Computed values

With r2SCAN+rVV10, we obtain for amorphous silicon zirconium aluminum magnesium oxynitride (Si0.67Zr0.17Al0.09Mg0.07O1.191N0.463) (remark: a learned potential made the glass; this method failed its lab check; its conductivities tend to be low) a κAF at 600 K of 1.15 W/(m·K). Calculations on amorphous Al95Si5 oxynitride with 23% N with r2SCAN+rVV10 (remark: a learned potential made the glass; this method failed its lab check; its conductivities tend to be low) yield a κAF at 100 K of 0.573 W/(m·K), a κAF at 150 K of 0.916 W/(m·K), a κAF at 200 K of 1.18 W/(m·K), a κAF at 250 K of 1.38 W/(m·K), a κAF at 400 K of 1.71 W/(m·K) and a κAF at 500 K of 1.81 W/(m·K). Calculations on amorphous Zr76La24 oxide with r2SCAN+rVV10 (remark: a learned potential made the glass; this method failed its lab check; its conductivities tend to be low) yield a κAF at 100 K of 0.448 W/(m·K), a κAF at 150 K of 0.631 W/(m·K), a κAF at 200 K of 0.761 W/(m·K), a κAF at 250 K of 0.851 W/(m·K), a κAF at 400 K of 0.987 W/(m·K) and a κAF at 500 K of 1.03 W/(m·K). Calculations on amorphous La59Ti41 oxide with r2SCAN+rVV10 (remark: a learned potential made the glass; this method failed its lab check; its conductivities tend to be low) yield a κAF at 100 K of 0.401 W/(m·K), a κAF at 150 K of 0.547 W/(m·K), a κAF at 200 K of 0.651 W/(m·K), a κAF at 250 K of 0.725 W/(m·K), a κAF at 400 K of 0.840 W/(m·K) and a κAF at 500 K of 0.875 W/(m·K).